Simulation summary

At the r2SCAN+rVV10//rev-vdW-DF2 level, the reaction SiH3CH3* → SiH2CH3* + H* on Si-terminated PtSi(011) (axes b < a < c) precovered with 3.8 CH3 per nm² (1.58 nm² cell) (remark: the same calculation in rev-vdW-DF2 missed its lab check on clean surfaces' barriers; it binds differently on the clean surface) shows an energy of the transition state less that on the clean surface, both relative to the gas of 0.15 eV.
At the DD-PBE0 on HSE06 geometries level, a fluorine interstitial adjacent to aluminum on the silicon site in 4H-carborundum (space group P6_3mc) (4H polytype, charge -1, spin 1/2, on the hexagonal site of Si, about C1 symmetry, nucleus: Al with 1 F at 1.77 Å and 3 C at 1.94 to 1.99 Å, part of the defect, 2.44 Å from the atom with the most spin) (remark: this charge is never the stable one) shows a quadrupole coupling eQVzz/h of ²⁷Al of 21.2 MHz and a net spin on the atom (in its Voronoi cell) of 0.047 electrons.
According to HSE06, S on N's site next to Zr on Al's site in wurtzite AlN (space group P63mc) (charge -1, spin 1/2, about C1 symmetry) (remark: the ground state is unsure) has a net spin on all the Al atoms of 0.25 electrons, a net spin on all the N atoms of 0.20 electrons, a net spin on all the S atoms of 0.06 electrons and a net spin on all the Zr atoms of 0.49 electrons.
According to harmonic transition-state theory on optB88-vdW//rev-vdW-DF2, the loss of one H atom from adsorbed CH3CH2OH to the Mo(110) surface, leaving CH3CHOH* and H*, at a CO precoverage of 10.7 per nm² (A = 1.12 nm²) (remark: the same calculation in rev-vdW-DF2 missed its lab check on clean surfaces' barriers; includes a transfer of charge that depends on the cell, and is probably overstated) has a log10 of the backward rate constant in s⁻¹ (300 °C, per site at unit coverages) of 0.0.
At the r2SCAN ΔSCF on r2SCAN+rVV10 geometries level, a C atom (bonded to 2 H and 2 C) of intact adsorbed EtCOOH on adsorbate-free cubic-phase TaN(100) with structural distortion (adsorbate coverage of 0.65 per nm²) (remark: not checked against measurements; the thin slab distorts; the surface is metastable, as it has a lower form; the slab is probably too thin, so it may be 0.4 eV off; at best metastable, as a reacted form is lower) shows an initial-state part of the C 1s shift (relative to C bonded to 2 H and 2 C in gaseous EtCOOH, after adding the adsorbate-free surface's work function) of 0.04 eV.
According to HSE06 on r2SCAN+rVV10 geometries, wurtzite AlN with 12.5% Li and 25% Si on the cation sublattice (fully relaxed, one Al30Si12Li6N48 SQS, lowest unconstrained polarization switching pathway found for 48 f.u.) has a calculated band gap (at the transition state) of 3.6 eV.
According to PBEsol on r2SCAN geometries, aluminum diffusing by the vacancy mechanism in Ni3Si (trinickel silicide) (space group Pm-3m) (on the Ni sublattice, in a pair with one Ni vacancy) (remark: not checked against measurements) has a solute-vacancy binding energy (positive if they attract) of 0.11 eV.
At the RPBE level, diffusion of the pair of substitutional S and a vacancy on Co sites along the Σ11 (113)[1-10] symmetric tilt grain boundary in fluorite CoSi2 (remark: not checked against measurements; a lower path may exist) shows a migration barrier (along [1-10]) of 3.79 eV.